Simulation summary

Calculations on a C atom (in C10H24MoN3; bonded to 3 H and N; one of 2 alike) of the adsorbed product of the step O-H* + Mo(NtBu)2(NMe2)2 → O-Mo(NtBu)2(NMe2)* + HNMe2 on OH-terminated α-cristobalite SiO2(101) bearing 4.9 single Si–OH groups per square nanometer (adsorbate coverage of 0.61 per nm²) with HSE06 ΔSCF on r2SCAN+rVV10 geometries (remark: not checked against measurements; the product may have lower forms) yield a core-level C 1s binding-energy shift (relative to C bonded to 3 H and N in gaseous Mo(NtBu)2(NMe2)2) of 0.47 eV.
Calculations on a lone Pd adatom on a single pseudomorphic Pd layer supported on Ru(0001) with RPBE (remark: the same calculation in r2SCAN+rVV10 missed its lab check on metal adatoms; the added element's arrangement is assumed) yield an atomic adsorption energy with respect to the isolated atom (negative means binding) of -2.085 eV.